ZnTi3CN [P-3m1], Se at the C position, 1 of 8 replaced by PBEsol => ΔE_sub 2.0 eV